trigonal SrPb₂B₂O₆ (space group P3̄) was studied in r2SCAN+rVV10, where its atomic volume equals 16.9 Å³/atom.